Simulation summary

Formula; System; Theory; Remark; Electron work function [eV]
titanium; (10-10) thin film, thickness ≈ 14 Å, Nb substituted for the outermost Ti; PBE; -; 3.80
nickel oxide; (001) thin film, thickness ≈ 10 Å, Cu substituted for the outermost Ni; LDA; doubtful; 4.77